Computed values

Q: What does DFT (r2SCAN) give for O_i near the a-Al2O3/bixbyite In2O3(001) interface (0.0 Å into the amorphous Al2O3 from interface 2, bonded to 1 Al + 1 In + 1 O at charge +2, bonded to 4 In at charge -2) (remark: one site in one model; one charge is only metastable; the defect moves or rebonds away from this site; its depth differs with its charge; the same calculation in HSE06 missed its lab check)?
A: The EV-referenced ε(0/-1) of bixbyite In2O3 is 2.01 eV and the EV-referenced ε(0/-2) of bixbyite In2O3 is 1.80 eV.